Simulation summary

Task: estimate the PBE result for orthorhombic TaLi₃O₄ in #31.
Answer: theoretical density 4.74 g cm⁻³, ΔE vs. competing phases 9 meV per atom and cohesive energy of the solid 5.68 eV per atom

Q: What does r²SCAN give for monoclinic Li₁₀Ge₅IrO₁₈ in #5?
A: The theoretical density is 4.94 g cm⁻³, the ΔE vs. competing phases is 37 meV per atom and the cohesive energy of the solid is 4.68 eV per atom.

Q: What does r²SCAN+rVV10 give for Ni2FeCl7 in P1?
A: The calculated smallest direct gap is 0.46 eV.

Q: What does r²SCAN give for hexagonal AlEuSi in #187?
A: The G is 50 GPa and the Young's modulus (Y) is 118 GPa.

Q: What does PBE give for tetragonal ZnNaAs in #129?
A: The calculated smallest direct gap is 0.36 eV.

Q: What does r²SCAN+U give for monoclinic CrFe₃O₆ in #8?
A: The magnetization M is 0.30 μB per atom.

Task: estimate the r²SCAN result for tetragonal Si₃B₂C₄S in #119.
Answer: formation energy from the elements -0.22 eV per atom

Q: What does r²SCAN+U give for monoclinic Fe₂Co₂Li₃O₈ in #12?
A: The formation energy from the elements is -1.64 eV per atom.